Computed values

1. monoclinic Ga₂InAsS₃ (No. 8): PBEsol V/N 23.6 Å³/atom
2. monoclinic Ga₂S₂Te (No. 9), +3% uniaxial strain along [100]: HSE06 V/N 26.9 Å³/atom